Crystal & Space group & Case & Method & Remark & Result \\
\hline
niobium nickel boride NbNiB$_2$ & Pnma & without spin polarization & r2SCAN & - & formation energy -0.67 eV/atom \\
bismuth telluride Bi$_2$Te & P-3m1 & - & PBE & - & density 8.33 g/cm³; energy above competing phases 6 meV/atom; cohesive energy 2.62 eV/atom; states at Fermi level 0.056 per eV per atom \\
K2NaCrAs2 & C2/m & - & r2SCAN & - & largest atomic moment 3.13 μB; magnetisation 0.20 T; size of the spin polarisation at Fermi level 100 %; lead of parallel spins over the best other order 6 meV per magnetic atom \\
tetragonal Mg$_2$CoH$_5$ & - & - & PBE & - & net magnetic moment 0.00 μB/atom \\
Ir-Cu-Be compound Ir$_2$CuBe$_3$ & P-3m1 & without spin polarization & r2SCAN & - & bulk modulus 229 GPa \\
silver copper fluoride Ag$_3$Cu$_2$F$_7$ & Cmmm & - & r2SCAN & - & formation energy -1.47 eV/atom \\
calcium dysprosium scandium selenide CaDyScSe$_4$ & P2/m & - & HSE06 & 4f levels left out & calculated band gap 1.78 eV \\
Hf$_4$B$_2$O$_{11}$ & P1 & - & PBE & - & net magnetic moment 0.00 μB/atom \\
nickel gallium sulfide NiGa$_2$S$_4$ & P-3m1 & - & r2SCAN & - & volume 20.1 Å³/atom \\
Mn3Se2S & P-62m & - & r2SCAN+rVV10 & - & net magnetic moment 0.00 μB/atom \\
PbFCl-type BaBrF & - & - & r2SCAN & - & net magnetic moment 0.00 μB/atom \\
tantalum nickel platinum telluride Ta$_5$Ni$_{11}$Pt$_2$Te$_2$ & Immm & - & a learned potential, which relaxed it where DFT didn't & - & volume, as a learned potential alone relaxes it 14.88 Å³ per atom; formation energy, as a learned potential alone relaxes it -0.306 eV per atom; energy above rivals, as a learned potential alone relaxes it 131 meV per atom \\
Fe-Co-Cu compound Fe$_6$Co$_9$Cu & Pm-3m & - & r2SCAN & - & largest atomic moment 3.06 μB; magnetisation 2.19 T; size of the spin polarisation at Fermi level 13 %; lead of parallel spins over the best other order 318 meV per magnetic atom \\
cerium platinum arsenide Ce$_2$PtAs$_2$ & P6$_3$/mmc & - & r2SCAN & - & volume 24.6 Å³/atom \\
cesium molybdenum oxide Cs$_3$MoO$_3$ & R-3 & compare: mixture & PBEsol & - & band gap in PBEsol 0.36 eV \\
cesium calcium chromium iodide Cs$_4$CaCr$_3$I$_{12}$ & Im-3 & - & r2SCAN & - & formation energy -1.26 eV/atom \\